Calculated properties

monoclinic HfO₂ in P2₁/c, #14, Sc-C pair (ScHf–CO), charge +2, spin 1/2, on the O site with 3 Hf at a mean 2.08 Å, about C1 symmetry, nucleus: O with 1 C at 1.42 Å and 3 Hf at 2.20 to 2.56 Å, 1.42 Å from the atom with the most spin; DD-PBE0 on HSE06 geometries; Fermi contact hyperfine coupling a_iso of ¹⁷O -8.39 MHz; uniaxial hyperfine constant b of the oxygen-17 nucleus (A∥ = a + 2b) -13.7 MHz; electric quadrupole interaction constant eQV_zz/h of O-17 -7.77 MHz; Voronoi spin population of the atom 0.085 electrons